First-principles data

ordered Ge₀.₁₂₅Si₀.₈₇₅C (P3m1, No. 156)
functional: PBE
computed minimum direct energy gap: 3.323 eV

Cu₂O (copper(I) oxide) (Pn-3m, No. 224), biaxial ε∥ = +2.4%, (111) plane
functional: r²SCANh
computed minimum direct energy gap: 1.500 eV
experiment: unstrained Cu2O (cuprite, Pn-3m): band gap = 2.1 eV

N₅Sc₄Y (I4/mmm, No. 139)
functional: r²SCAN
computed minimum direct energy gap: 0.424 eV

O₂PbZn (P4mm, No. 99), uniaxial strain ∥ [100]: -3%, transverse dimensions constant
functional: LDA
computed minimum direct energy gap: 1.535 eV